Simulation summary

At the r²SCAN level, Ni₂Zn₁₄Si₁₇P₃₁ in P2, #3 (remark: the magnetic order is undecided) shows a magnetic moment per atom of 0.00 Bohr magnetons per atom.

According to PBEsol, TcPd₆Au in C2/m, #12 has a magnetic moment per atom of 0.00 Bohr magnetons per atom.

According to r²SCAN, VGeSi in P3₂12, #153 (remark: the magnetic order is undecided) has a magnetic moment per atom of 0.10 Bohr magnetons per atom.

According to r²SCAN, AlW2O6 in P42/mnm has a magnetic moment per atom of 0.00 Bohr magnetons per atom.

At the r²SCAN level, LiHgZn₃InS₆ in Pm, #6 shows a magnetic moment per atom of 0.00 Bohr magnetons per atom.

At the r²SCAN level, SrCo2O4 in Pnma (remark: the magnetic order is undecided) shows a magnetic moment per atom of 0.00 Bohr magnetons per atom.

According to r²SCAN, AlF₂ in Imma, #74 has a magnetic moment per atom of 0.00 Bohr magnetons per atom.

At the r²SCAN level, AgNiAlCl₆ in R3, #146 (remark: the magnetic order is undecided) shows a magnetic moment per atom of 0.22 Bohr magnetons per atom.

At the r2SCAN+U level, CaY₆Mn₅O₁₈ in P2₁, #4 shows a magnetic moment per atom of 0.63 Bohr magnetons per atom.

At the r²SCAN level, Au₂Ta₄N₃ in P6₃/mmc, #194 shows a magnetic moment per atom of 0.00 Bohr magnetons per atom.

According to r2SCAN+rVV10, Bi₂HgO₄ in P-1, #2 has a magnetic moment per atom of 0.00 Bohr magnetons per atom.

According to r2SCAN+rVV10, La₃GeC in Pm-3m, #221 has a magnetic moment per atom of 0.00 Bohr magnetons per atom.

At the r2SCAN+rVV10 level, ThTe₂ in P-62m, #189 shows a magnetic moment per atom of 0.00 Bohr magnetons per atom.

According to r²SCAN, LiCuMgSiS₄ in P2₁, #4 has a magnetic moment per atom of 0.00 Bohr magnetons per atom.

At the HSE06 level, Sn₂Ta₂O₇ in I-42d, #122 shows a magnetic moment per atom of 0.00 Bohr magnetons per atom.

According to r²SCAN, RbNaCuP in Pmmn has a magnetic moment per atom of 0.00 Bohr magnetons per atom.

At the r²SCAN level, Ga-III shows a magnetic moment per atom of 0.00 Bohr magnetons per atom.

According to r²SCAN, Be3WN4 in Pnma has a magnetic moment per atom of 0.00 Bohr magnetons per atom.

According to r²SCAN, Cu11Au7Si2 in C2/m has a magnetic moment per atom of 0.00 Bohr magnetons per atom.

According to r2SCAN+rVV10, Ge₄TeSe₃ in P6₃mc, #186 has a magnetic moment per atom of 0.00 Bohr magnetons per atom.

At the r2SCAN+U level, Mg₃GaV₄P₁₆O₄₈ in P2, #3 (remark: the magnetic order is undecided) shows a magnetic moment per atom of 0.01 Bohr magnetons per atom.

According to r²SCAN, Ir in C2/m, #12 has a magnetic moment per atom of 0.00 Bohr magnetons per atom.

At the r²SCAN level, ScSbS₃ in Pnma, #62 shows a magnetic moment per atom of 0.00 Bohr magnetons per atom.

According to r²SCAN, NaO₂ in Pnma, #62 has a magnetic moment per atom of 0.00 Bohr magnetons per atom.